At the HSE06 level, Si replacing Hf (Si_Hf) in monoclinic HfO2 (charge -1, spin 1/2, about C1 symmetry, nucleus: Si with 3 O at 1.67 to 1.70 Å, part of the defect and with the most spin) shows a net spin within the atom's Voronoi cell of 0.612 electrons, a net s-electron spin within the atom's projector augmented-wave sphere of 0.187 electrons, a p-projected spin magnetization within the atom's PAW sphere of 0.175 electrons and a d-orbital spin population in the atom's PAW sphere of 0.006 electrons.